Relaxed structures from a DFT study of Al(N(CH3)2) adsorbed on Al/Rh-terminated RhAl(110) precovered with 4.0 Cl per nm²

They can include metastable forms and reference structures, such as a clean host or a free molecule. Learned potentials proposed many of the starting structures, and made any amorphous part.

A slab (Al33C2Cl4H6NRh32), relaxed in rev-vdW-DF2 with the first 32 atoms held:
78
Lattice="10.3569 0 0 -3.4523 9.7646 0 0 0 25" pbc="T T F"
Rh 0.863 1.221 6
Al 3.452 1.221 6
Rh 6.042 1.221 6
Al 8.631 1.221 6
Al 0 3.662 6
Rh 2.589 3.662 6
Al 5.178 3.662 6
Rh 7.768 3.662 6
Rh -0.863 6.103 6
Al 1.726 6.103 6
Rh 4.315 6.103 6
Al 6.905 6.103 6
Al -1.726 8.544 6
Rh 0.863 8.544 6
Al 3.452 8.544 6
Rh 6.042 8.544 6
Al 0 0 8.114
Rh 2.589 0 8.114
Al 5.178 0 8.114
Rh 7.768 0 8.114
Rh -0.863 2.441 8.114
Al 1.726 2.441 8.114
Rh 4.315 2.441 8.114
Al 6.905 2.441 8.114
Al -1.726 4.882 8.114
Rh 0.863 4.882 8.114
Al 3.452 4.882 8.114
Rh 6.042 4.882 8.114
Rh -2.589 7.324 8.114
Al 0 7.324 8.114
Rh 2.589 7.324 8.114
Al 5.179 7.324 8.114
Rh 0.861 1.217 10.225
Al 3.448 1.224 10.222
Rh 6.038 1.223 10.185
Al 8.633 1.219 10.216
Rh 2.591 3.665 10.225
Rh 7.765 3.661 10.174
Rh -0.863 6.106 10.174
Al 1.728 6.101 10.216
Rh 4.316 6.101 10.215
Al 6.902 6.105 10.221
Rh 0.86 8.546 10.185
Rh 6.044 8.544 10.215
Al -0.014 3.671 10.254
Al 5.176 3.651 10.255
Al -1.717 8.549 10.255
Al 3.455 8.542 10.276
Rh 9.391 2.439 12.25
Rh 0.83 4.98 12.25
Rh 2.665 0.013 12.268
Rh 7.751 0.089 12.253
Rh 4.328 2.366 12.268
Al 1.608 2.524 12.34
Rh 6.08 4.944 12.281
Rh 2.5 7.31 12.253
Rh 7.722 7.266 12.281
Al 6.831 2.524 12.399
Al 3.572 4.837 12.422
Al -1.699 4.863 12.37
Al -0.103 7.365 12.399
Al -3.369 9.667 12.422
Al 1.79 9.719 12.389
Al 5.1 7.379 12.499
Cl 9.427 0.886 14.283
Cl 2.674 1.77 14.26
Cl 2.307 5.464 14.283
Al 6.837 6.147 14.405
H -1.204 4.492 14.888
Cl 5.073 7.399 15.065
C -1.534 4.735 15.914
N 7.642 5.579 15.916
H 8.636 3.773 16.43
H -0.681 5.228 16.42
C 7.219 5.888 17.272
H 6.327 6.526 17.275
H 6.984 4.963 17.833
H 8.021 6.412 17.827

A slab (Al33C2Cl4H6NRh32), relaxed in rev-vdW-DF2 with the first 32 atoms held:
78
Lattice="10.3569 0 0 -3.4523 9.7646 0 0 0 25" pbc="T T F"
Rh 0.863 1.221 6
Al 3.452 1.221 6
Rh 6.042 1.221 6
Al 8.631 1.221 6
Al 0 3.662 6
Rh 2.589 3.662 6
Al 5.178 3.662 6
Rh 7.768 3.662 6
Rh -0.863 6.103 6
Al 1.726 6.103 6
Rh 4.315 6.103 6
Al 6.905 6.103 6
Al -1.726 8.544 6
Rh 0.863 8.544 6
Al 3.452 8.544 6
Rh 6.042 8.544 6
Al 0 0 8.114
Rh 2.589 0 8.114
Al 5.178 0 8.114
Rh 7.768 0 8.114
Rh -0.863 2.441 8.114
Al 1.726 2.441 8.114
Rh 4.315 2.441 8.114
Al 6.905 2.441 8.114
Al -1.726 4.882 8.114
Rh 0.863 4.882 8.114
Al 3.452 4.882 8.114
Rh 6.042 4.882 8.114
Rh -2.589 7.324 8.114
Al 0 7.324 8.114
Rh 2.589 7.324 8.114
Al 5.179 7.324 8.114
Rh 0.862 1.226 10.181
Al 3.458 1.227 10.217
Rh 6.047 1.212 10.233
Al 8.623 1.225 10.227
Al 5.16 3.646 10.245
Rh 2.58 3.675 10.203
Rh 7.747 3.659 10.198
Rh -0.876 6.11 10.19
Al 1.731 6.099 10.219
Rh 4.321 6.083 10.196
Al 6.913 6.121 10.237
Rh 6.049 8.539 10.195
Rh 0.873 8.555 10.197
Al -0.012 3.664 10.271
Al 3.46 8.534 10.27
Al -1.727 8.553 10.257
Rh 4.252 2.439 12.246
Rh 2.564 0.097 12.255
Rh 9.503 2.365 12.273
Rh 6.072 4.935 12.293
Rh 0.814 4.973 12.269
Rh -2.588 7.321 12.328
Rh 2.501 7.295 12.257
Al 5.12 7.329 12.35
Al -0.055 7.387 12.315
Rh 4.409 9.758 12.274
Al 1.661 2.513 12.355
Al 6.814 2.533 12.428
Al -1.71 4.836 12.357
Al -3.393 9.737 12.36
Al 1.815 9.7 12.429
Al 3.556 4.834 12.477
Cl 4.08 0.547 14.333
Cl 7.926 1.691 14.307
Cl 2.384 5.684 14.321
Al 6.431 5.452 14.589
Cl 7.744 7.218 14.996
H 4.745 3.279 15.212
C 5.019 3.623 16.222
N 5.896 4.78 16.154
H 5.506 2.776 16.744
H 4.083 3.86 16.763
H 6.916 6.148 17.401
C 6.256 5.273 17.473
H 5.355 5.568 18.045
H 6.779 4.494 18.06

A slab (Al33C2Cl4H6NRh32), relaxed in rev-vdW-DF2 with the first 32 atoms held:
78
Lattice="10.3569 0 0 -3.4523 9.7646 0 0 0 25" pbc="T T F"
Rh 0.863 1.221 6
Al 3.452 1.221 6
Rh 6.042 1.221 6
Al 8.631 1.221 6
Al 0 3.662 6
Rh 2.589 3.662 6
Al 5.178 3.662 6
Rh 7.768 3.662 6
Rh -0.863 6.103 6
Al 1.726 6.103 6
Rh 4.315 6.103 6
Al 6.905 6.103 6
Al -1.726 8.544 6
Rh 0.863 8.544 6
Al 3.452 8.544 6
Rh 6.042 8.544 6
Al 0 0 8.114
Rh 2.589 0 8.114
Al 5.178 0 8.114
Rh 7.768 0 8.114
Rh -0.863 2.441 8.114
Al 1.726 2.441 8.114
Rh 4.315 2.441 8.114
Al 6.905 2.441 8.114
Al -1.726 4.882 8.114
Rh 0.863 4.882 8.114
Al 3.452 4.882 8.114
Rh 6.042 4.882 8.114
Rh -2.589 7.324 8.114
Al 0 7.324 8.114
Rh 2.589 7.324 8.114
Al 5.179 7.324 8.114
Rh 0.866 1.208 10.21
Al 3.44 1.203 10.241
Rh 6.031 1.23 10.185
Al 8.628 1.22 10.219
Rh 2.604 3.667 10.192
Al 5.193 3.673 10.241
Rh 7.779 3.66 10.183
Rh -0.866 6.103 10.184
Al 1.727 6.102 10.226
Rh 4.307 6.111 10.227
Al 6.897 6.1 10.22
Rh 6.04 8.54 10.221
Rh 0.854 8.551 10.198
Al 0.002 3.667 10.27
Al -1.724 8.537 10.261
Al 3.439 8.557 10.268
Rh 6.083 4.878 12.243
Rh 2.586 0.017 12.332
Rh 7.753 0.095 12.258
Rh 4.275 2.402 12.297
Rh 9.425 2.429 12.267
Al 1.694 2.498 12.321
Rh 0.854 4.957 12.272
Rh 7.778 7.229 12.26
Rh 2.486 7.328 12.274
Al 5.226 0.007 12.394
Al 6.818 2.481 12.392
Al -1.675 4.829 12.393
Al 3.527 4.798 12.432
Al -0.073 7.356 12.359
Al 5.065 7.384 12.374
Al -3.383 9.708 12.367
Cl 9.322 0.673 14.283
Cl 2.43 5.663 14.312
Cl 6.239 6.878 14.309
Al 3.862 1.9 14.589
Cl 2.62 0.086 14.996
H 5.479 4.124 15.218
N 4.325 2.624 16.155
C 5.177 3.8 16.226
H 4.654 4.649 16.709
H 6.097 3.596 16.808
H 3.276 1.273 17.398
C 3.905 2.17 17.471
H 3.326 2.953 17.997
H 4.779 1.924 18.104

A slab (Al33C2Cl4H6NRh32), relaxed in rev-vdW-DF2 with the first 32 atoms held:
78
Lattice="10.3569 0 0 -3.4523 9.7646 0 0 0 25" pbc="T T F"
Rh 0.863 1.221 6
Al 3.452 1.221 6
Rh 6.042 1.221 6
Al 8.631 1.221 6
Al 0 3.662 6
Rh 2.589 3.662 6
Al 5.178 3.662 6
Rh 7.768 3.662 6
Rh -0.863 6.103 6
Al 1.726 6.103 6
Rh 4.315 6.103 6
Al 6.905 6.103 6
Al -1.726 8.544 6
Rh 0.863 8.544 6
Al 3.452 8.544 6
Rh 6.042 8.544 6
Al 0 0 8.114
Rh 2.589 0 8.114
Al 5.178 0 8.114
Rh 7.768 0 8.114
Rh -0.863 2.441 8.114
Al 1.726 2.441 8.114
Rh 4.315 2.441 8.114
Al 6.905 2.441 8.114
Al -1.726 4.882 8.114
Rh 0.863 4.882 8.114
Al 3.452 4.882 8.114
Rh 6.042 4.882 8.114
Rh -2.589 7.324 8.114
Al 0 7.324 8.114
Rh 2.589 7.324 8.114
Al 5.179 7.324 8.114
Rh 0.869 1.227 10.2
Al 3.453 1.225 10.219
Rh 6.042 1.234 10.198
Al 8.629 1.221 10.209
Rh 2.591 3.663 10.232
Rh 7.756 3.653 10.195
Rh -0.859 6.101 10.174
Al 1.732 6.095 10.219
Rh 4.321 6.096 10.219
Al 6.906 6.103 10.224
Rh 0.864 8.543 10.181
Rh 6.042 8.534 10.191
Al -0.009 3.663 10.264
Al 5.176 3.653 10.26
Al -1.716 8.55 10.251
Al 3.46 8.536 10.268
Rh 7.845 0.019 12.235
Rh 9.497 2.349 12.25
Rh 2.668 0.002 12.261
Rh 4.332 2.351 12.268
Al -1.684 4.851 12.341
Rh 6.1 4.95 12.29
Rh 0.835 4.972 12.257
Rh 2.502 7.313 12.254
Rh 7.741 7.275 12.282
Al 1.808 9.722 12.348
Al 1.623 2.501 12.403
Al 3.585 4.829 12.415
Al -0.091 7.357 12.4
Al -3.377 9.689 12.355
Al 6.818 2.532 12.496
Al 5.119 7.38 12.541
Cl 7.996 1.666 14.324
Cl 2.784 1.799 14.297
Cl 2.342 5.493 14.278
Al 6.881 6.15 14.412
H -1.046 4.671 14.88
Cl 5.144 7.444 15.092
C -1.407 4.851 15.908
N 7.711 5.606 15.918
H 8.83 3.862 16.389
H -0.602 5.393 16.442
C 7.258 5.853 17.277
H 6.321 6.424 17.286
H 7.088 4.9 17.815
H 8.015 6.422 17.849
